DFT (r2SCAN) run on Rb2LiFeH6 (rubidium lithium iron hydride) [#164] finished: E_f = -0.27 eV/atom